Calculations on the recoil ejection of F from the surface of (100)-oriented Si slab with a 2×1 reconstruction and every dimer atom singly terminated by F (topmost F, bonded to 1 surface Si atom, initial velocity along the outward normal, 1.18 nm² supercell, T = 0 K) with HSE06 on r2SCAN geometries (remark: the same calculation in r2SCAN missed its lab check on differences between elements' cohesive energies) yield an unrelaxed removal energy of neutral F (all atoms fixed) of 5.61 eV.